Computed values

formula  symmetry  system  theory  result
tetragonal Li2TlPO4  I-42m  -  r2SCAN meta-GGA  lowest optical phonon at the zone centre (negative if imaginary) 52.99 cm⁻¹
tetragonal LuMo5  P4/mmm  uniaxial strain ε = +0.5% along [100]  PET-OMAD-S (machine-learned potential)  lowest optical phonon at the zone centre (negative if imaginary) 75.14 cm⁻¹
tetragonal CuAl2AsS2  I-4m2  fixed CuGa2AsS2 cell  DFT (PBEsol)  lowest optical phonon at the zone centre (negative if imaginary) 75.78 cm⁻¹
trigonal GeSi3  P-3m1  -  DFT (PBEsol)  lowest optical phonon at the zone centre (negative if imaginary) 63.15 cm⁻¹
LaMnFeGe2  I-4m2  on the lattice of LaMnFeSi2  PET-OMat-S (machine-learned potential)  lowest optical phonon at the zone centre (negative if imaginary) 112.2 cm⁻¹
cubic ScRhNiIn  F-43m  -  DFT (PBEsol)  lowest optical phonon at the zone centre (negative if imaginary) 135.0 cm⁻¹
BeAg2TiS4  I-42m  -  r2SCAN meta-GGA  lowest optical phonon at the zone centre (negative if imaginary) 48.71 cm⁻¹
CdO  P3m1  -  DFT (PBEsol)  lowest optical phonon at the zone centre (negative if imaginary) 27.33 cm⁻¹; mean lattice thermal conductivity at 300 K 8.035 W/(m K); lattice thermal conductivity across the c axis at 300 K 8.674 W/(m K); mean lattice thermal conductivity at 300 K with a single isotope of each element 8.304 W/(m K)
Ba6Se3TeS2  C2/m  -3% biaxial strain in the (001) plane, other dimensions held  DFT (PBEsol)  lowest optical phonon at the zone centre (negative if imaginary) 45.29 cm⁻¹; mean electronic relative permittivity 5.754; long-wavelength refractive index (mean over directions) 2.399
CuAu-type copper indium disulfide  -  +1% (001) biaxial strain  HSE06 hybrid DFT  lowest optical phonon at the zone centre (negative if imaginary) 68.86 cm⁻¹
PbLaAgSeTe2  Cmcm  -  HSE06 hybrid DFT  lowest optical phonon at the zone centre (negative if imaginary) -30.16 cm⁻¹
orthorhombic scandium monogermanide (ScGe)  Cmcm  under +1.5% shear between [001] and [100]  HISS  lowest optical phonon at the zone centre (negative if imaginary) 119.2 cm⁻¹
CdI2-type silicon(IV) sulfide  -  uniaxial strain ε = -0.5% along [11-20]  PET-OMat-S+D3(BJ) (machine-learned potential)  lowest optical phonon at the zone centre (negative if imaginary) 229.7 cm⁻¹
orthorhombic Ge7C  Amm2  -0.8% (001) biaxial strain  r2SCAN meta-GGA  lowest optical phonon at the zone centre (negative if imaginary) 60.46 cm⁻¹
CuTlGeS4  I-4  on the lattice of CuInGeS4  r2SCAN meta-GGA  lowest optical phonon at the zone centre (negative if imaginary) 70.45 cm⁻¹
tetragonal NaAgCdSnS4  I-4  fixed NaAgZnSnS4 cell  DFT (PBEsol)  lowest optical phonon at the zone centre (negative if imaginary) 25.35 cm⁻¹